Simulation summary

Within r2SCAN, AuLi₂AsTe₄ (P4̄2m, No. 111) is found to have an electronic density of states near the Fermi level (within about 0.2 eV) of 0.284 states/eV per atom. Within AM05, body-centered cubic ruthenium metal is found to have an electronic density of states near the Fermi level (within about 0.2 eV) of 1.895 states/eV per atom. Ca₂RuTaO₆ (P4/mmm, No. 123) (pressure: 12 GPa) was studied in PBEsol, where its electronic density of states near the Fermi level (within about 0.2 eV) equals 0.300 states/eV per atom, its spin polarization ratio near the Fermi energy equals -19.19 % and its maximum local spin moment equals 0.618 Bohr magnetons. Within PBE, Na2CrFeF6 (C2/m) (-1% biaxial strain in the (001) plane) is found to have an electronic density of states near the Fermi level (within about 0.2 eV) of 0.458 states/eV per atom, a spin polarization ratio near the Fermi energy of -19.09 %, a maximum local spin moment of 3.272 Bohr magnetons, a strain energy Es of 0.787 meV atom⁻¹ and an average in-plane normal stress (+ tensile, − compressive) of -1.008 GPa.